Calculated properties

Compound	Space group	Case	Method	Result
Ti	P6/mmm	-0.5% uniaxial strain along [0001]	PET-OMat-S (machine-learned potential)	energy relative to the unstrained cell 0.324 meV/atom; uniaxial stress, positive in tension -1.246 GPa
Pb2RuTaO6	P4/mmm, no. 123	under biaxial strain of +2% in the (110) plane, other dimensions fixed	DFT (PBEsol)	density of states within about 0.2 eV of the Fermi level 0.289 states/eV per atom; spin polarisation near the Fermi level -48.13 %; largest spin moment on one atom 0.592 μB; energy relative to the unstrained cell 12.18 meV/atom; mean in-plane stress, positive in tension 7.827 GPa